First-principles data

At the r²SCAN level, Sr$_7$Ag$_{24}$BeF$_{48}$ in P1, #1 shows a cell volume per atom of 15.4 Å3/atom.
According to r²SCAN, Ta$_{10}$NbPd in P4/mmm, #123 has a shear modulus G of 68 GPa and a modulus of elasticity in tension of 184 GPa.